Pd5Pt2Cu in I4/mmm, No. 139 by DFT (r2SCAN) → reflectance (450 nm) 67 %, reflectance (550 nm) 72 %, reflectance (633 nm) 76 %, reflectance (650 nm) 77 %